Computed values

When the Sb–vacancy pair in diamond cubic silicon (Fd-3m) (charge -2, spin 1/2, about D3d symmetry, nucleus: Si with 4 Si at 2.36 to 2.38 Å, 3.95 Å from the atom with the most spin, mean of 6 alike) is calculated with r2SCAN on HSE06 geometries (remark: probably depends on the cell's size; sensitive to the k-mesh; rough, as it's sensitive to the k-mesh; the isotropic part lacks core polarization), the isotropic ²⁹Si hyperfine coupling a is -6.89 MHz and the axial ²⁹Si hyperfine coupling b (A∥ = a + 2b) is -1.13 MHz.